Q: What does MACE-MPA-0 (machine-learned potential) give for InScSe3 (space group Cm)?
A: The formation energy is -1.06 eV/atom.

Q: What does DFT (LDA) give for SSe5Ti3 (space group P3m1) (remark: doubtful: it includes the strain energy of another functional's geometry)?
A: The formation energy is -1.21 eV/atom.

Q: What does DFT-PBE give for GeN2OSi (space group P1) (ordered, space group P1, 52% unlike pairs)?
A: The formation energy is -1.05 eV/atom.

Q: What does PBE+D3(BJ) give for As3Bi2I3Sc2 (space group C2/m)?
A: The formation energy is -0.78 eV/atom.

Task: estimate the PBE+D3(BJ) result for MgO2Sn (space group P4mm).
Answer: formation energy -1.78 eV/atom

Task: estimate the DFT-PBEsol result for HfScSi (space group P63/mmc).
Answer: formation energy -0.55 eV/atom

Task: estimate the DFT-PBEsol result for Ba2Ni3O8Zr2 (space group I4/mmm).
Answer: formation energy -1.93 eV/atom

Task: estimate the DFT-PBEsol result for AlAs3Ga3P (space group Pm).
Answer: formation energy -0.36 eV/atom

Task: estimate the DFT-r2SCAN result for AlLaPb (space group I41md).
Answer: formation energy -0.52 eV/atom

Task: estimate the DFT-PBE result for NTa (space group P63/mmc).
Answer: formation energy -1.06 eV/atom
As measured, NTa (hexagonal) has a formation enthalpy of -251 kJ/mol (298 K).

Q: What does PET-OMAD-S (machine-learned potential) give for Al2In2P3Sb (space group Cmm2)?
A: The formation energy is -0.26 eV/atom.

Q: What does MACE-MPA-0 (machine-learned potential) give for Ag5CuGe2 (space group Pmm2)?
A: The formation energy is 0.11 eV/atom.

Q: What does PBE+U give for F9Mg3NiRb (space group P-6c2)?
A: The formation energy is -3.33 eV/atom.

Q: What does WC give for GePb3S4 (space group P4/mmm) (remark: doubtful: it includes the strain energy of another functional's geometry)?
A: The formation energy is -0.44 eV/atom.

Q: What does BLYP+D3(BJ) give for Mg2CdZnTe4 (space group P3m1)?
A: The formation energy is -0.59 eV/atom.

Q: What does DFT-PBE give for Ga4AlIn3P8 (space group R3m)?
A: The formation energy is -0.36 eV/atom.